First-principles data

At the r2SCAN ΔSCF on r2SCAN+rVV10 geometries level, a Si atom (in a molecule with no bond to the surface; bonded to H and 3 N) of intact adsorbed SiH(NMe2)3 on (0001) surface of β-Si3N4 with NH2 and NH coverages of 6.0 and 6.0 nm⁻² (surface concentration Γ = 0.67 nm⁻²) (remark: not checked against measurements) shows a Si 2p3/2 binding energy shift referenced to Si bonded to H and 3 N in gaseous SiH(NMe2)3 of -0.43 eV, an initial-state part of the Si 2p3/2 shift (relative to Si bonded to H and 3 N in gaseous SiH(NMe2)3) of 0.32 eV and a final-state (screening) part of the Si 2p3/2 shift (relative to Si bonded to H and 3 N in gaseous SiH(NMe2)3) of -0.75 eV.